Simulation summary

We ran DFT-r2SCAN on Mg2ZnIn [P4/mmm] and found that its Zn 3d contribution to N(E_F) in states per eV per Zn atom is 0.006, its In 5s contribution to N(E_F) in states per eV per In atom is 0.095 and its In 5p contribution to N(E_F) in states per eV per In atom is 0.40.

We ran DFT-r2SCAN on La12Co7Al [R-3] and found that its La 5d contribution to N(E_F) in states per eV per La atom is 0.78, its La 4f contribution to N(E_F) in states per eV per La atom is 0.076, its Co 3d contribution to N(E_F) in states per eV per Co atom is 0.40 and its Al 3p contribution to N(E_F) in states per eV per Al atom is 0.52.